Calculated properties

- thallium iron oxide (TlFeO2) (space group P-62c, #190): r2SCAN density 5.99 g/cm³, energy above competing phases 81 meV/atom, cohesive energy 4.38 eV/atom
- MgCN2 (space group Cmcm, #63), without spin polarization: r2SCAN+rVV10 density 2.18 g/cm³, cohesive energy 5.52 eV/atom